When TlAg2PS4 (I-42m) is calculated with r²SCANh, the calculated minimum direct band gap is 2.89 eV, the ρ is 5.27 g cm⁻³ and the formation energy ΔEcp relative to the most competing phases is -7 meV atom⁻¹.